Simulation summary

- SrLaGa3O7 (Cmm2, #35), zirconium replacing lanthanum: DFT-HSE06 (+1/-1) thermodynamic transition level above the valence band edge 4.45 eV, (+1/-1) thermodynamic transition level below the conduction band edge 0.59 eV
- Ag2Ta4O11 (R-3c, #167), fluorine replacing oxygen, site 36f at 0.03 0.28 0.53: r2SCAN with HSE06 band edges (remark: further charges may be stable) (+1/0) thermodynamic transition level above the valence band edge 4.13 eV, (+1/0) thermodynamic transition level below the conduction band edge 0.00 eV